Within r2SCAN, Ru3Ta (P-6m2) is found to have a magnetic moment per atom of 0.00 μB per atom.
Ca2O6Rb3Sb (C2/m) was studied in r2SCAN, where its magnetic moment per atom equals 0.00 μB per atom.